NbMnCaSrO6 in I-4m2, no. 119 was studied in r2SCAN+U, where its atomic volume equals 12 Å^3/atom. Within r2SCAN, Ga5Rh3Mg2 in C2/c, no. 15 is found to have an atomic volume of 16 Å^3/atom.